First-principles data

When CoH2KO5P (space group Pmn21, no. 31) is calculated with r2SCAN+rVV10, the largest single-site spin moment (m_max) is 2.652 μB.